Calculated properties

Li2ZrTiO4 (lithium zirconium titanium oxide) (I-4m2, #119); r2SCAN meta-GGA; K_0: 158 GPa
Gd2Pt15Cd3 (R-3m); r2SCAN meta-GGA; K_0: 196 GPa
GdWB2 (gadolinium tungsten boride) (Pmmn, #59); r2SCAN meta-GGA; K_0: 116 GPa
Li2TiWO6 (lithium titanium tungsten oxide) (R3, #146); r2SCAN meta-GGA; K_0: 123 GPa
Gd-Mg-Au compound Gd4Mg3Au9 (Pm-3m, #221); DFT (PBE); K_0: 82 GPa
Cd2Pt3O8 (cadmium platinum oxide) (C2/m, #12); r2SCAN meta-GGA; K_0: 140 GPa
NbGaSb (niobium gallium antimonide) (P4/nmm, #129); r2SCAN meta-GGA; K_0: 126 GPa
Pd-Pt-Ag-Cd compound PdPtAg2Cd4 (P4/mmm, #123); r2SCAN+rVV10; K_0: 115 GPa
TlCdI3 (thallium cadmium iodide) (Pnma, #62); r2SCAN+rVV10; K_0: 23 GPa
Cs3CoF5 (cesium cobalt fluoride) (P-43m, #215); r2SCAN meta-GGA; K_0: 24 GPa
Ru-V-In compound Ru2VIn (Fm-3m, #225); r2SCAN meta-GGA; K_0: 232 GPa
Pd-Pt-Al compound PdPt3Al2 (P21/m, #11), no spin; DFT (PBE); K_0: 194 GPa
ordered Hf0.5Ti0.5S (P-6m2, #187); r2SCAN meta-GGA; K_0: 152 GPa
Tl2SiF6 (Fm-3m, #225); r2SCAN+rVV10; K_0: 30 GPa
NaMn2CrO6 (sodium manganese chromium oxide) (C2/m, #12); r2SCAN+rVV10; K_0: 79 GPa
Sr-Pt-Cu compound Sr2PtCu3 (P6/mmm, #191); r2SCAN meta-GGA; K_0: 62 GPa
GdCoSi (gadolinium cobalt silicide) (P4/nmm, #129); r2SCAN meta-GGA; K_0: 93 GPa
Eu-Ga-Al compound EuGaAl (P63/mmc, #194); r2SCAN meta-GGA; K_0: 39 GPa
LaMo4C4 (lanthanum molybdenum carbide) (I4/m, #87); r2SCAN meta-GGA; K_0: 203 GPa
YPdSb2 (yttrium palladium antimonide) (P4/nmm, #129), no spin; r2SCAN meta-GGA; K_0: 74 GPa
Ru-Be compound RuBe2 (P-62m, #189); DFT (PBE); K_0: 199 GPa
ZrPd2 (I4/mmm); r2SCAN meta-GGA; K_0: 162 GPa
TiRuIrO6 (titanium ruthenium iridium oxide) (P42nm, #102); r2SCAN meta-GGA; K_0: 265 GPa
CeB4 (cerium boride) (P4/mbm, #127); r2SCAN meta-GGA; K_0: 179 GPa